DFT results

r2SCAN run on orthorhombic Er1 Ge1 Ir1 [Pnma] finished: electric field gradient (EFG) V_zz at germanium nuclei = 4.45 ×10²¹ V/m², germanium electric field gradient (EFG) asymmetry parameter = 0.53, magnitude of C_Q(Ge) = 21.1 MHz, maximum germanium nuclear quadrupole resonance (NQR) frequency = 3.44 MHz
r2SCAN run on tetragonal In1 Nb1 [I4/mmm] finished: CIELAB lightness L* = 78, a* coordinate in CIELAB color space = 2, CIE 1976 b* coordinate = -1, metric chroma C*_ab = 3